Computed values

r2SCAN+rVV10 run on O vacancy near the interface of SiO₂ on the polar faces of 4H-SiC, 5.2 Å into the amorphous SiO2 from interface 1, the Si face, (0001), of 4H-SiC against SiO2, total charge 0, reaction: Si-Si + a free H atom → Si• + H-Si, or a bridge of H (remark: one path at one site in one model; the start is hardly a minimum; not checked against measurements) finished: reaction energy (final less initial state) = -1.91 eV
RPBE run on dangling bond on a silicon atom with two nitrogen and one oxygen nearest neighbors, in the vicinity of the Si₂N₂O/Si(001) interface, 3.4 Å into the amorphous Si2N2O from interface 2, total charge 0, reaction: Si• + HF → Si-F + H (remark: one path at one site in one model; the released atom ends up bonded, not free; an end point may not be fully relaxed; the reactants have a lower arrangement; not checked against measurements) finished: reaction energy (final less initial state) = -0.95 eV